Simulation summary

Cl-terminated Si(100)-(2×1), one Cl per surface dimer atom, BCl3 adsorbed, lateral cell area: 1.18 nm² | r2SCAN+rVV10 (remark: not checked against measurements) | adsorption energy of the intact molecule, negative when bound -0.25 eV
pair of neutral Br and Pd atoms in vacuum, lowest-energy electronic solution found, vs. two non-interacting atoms | scalar-relativistic LDA (remark: not checked against measurements) | interaction energy at a separation of 1.3 Å 40.61 eV | interaction energy at a separation of 1.4 Å 24.30 eV | interaction energy at a separation of 1.5 Å 13.88 eV | interaction energy at a separation of 1.6 Å 7.168 eV | interaction energy at a separation of 1.8 Å 0.173 eV | interaction energy at a separation of 2 Å -2.448 eV
cerium-doped Hf₀.₅Zr₀.₅O₂ in the polar Pca2_1 phase, Ce on 25% of cation sites, zero stress, one Hf₁₂Zr₁₂Ce₈O₆₄ SQS supercell, coherent switching, oxygen moving across the cation planes, Pbcm pathway | r2SCAN+rVV10 | mean anion displacement between the two polarization states, relative to the cations 0.834 angstrom | average effective charge carried by an anion during switching -2.03 e
inward diffusion of O at the Ni/Si-terminated NiSi(111) surface, axes b < a < c, the most weakly bound atom of an adsorbed layer of 5.2 O atoms/nm² (4 per cell), with the others left on the surface, from its most stable site up to 2.15 Å deep to that 2.15 to 4.3 Å deep | rev-vdW-DF2 (remark: not checked against measurements; the layer reconstructs the surface, and other reconstructions may be lower; a lower route may have been missed) | zero-point-exclusive overall barrier height 1.83 eV | zero-point energy correction to the barrier -0.04 eV | pre-exponential factor at 300 °C 1.3e+13 s⁻¹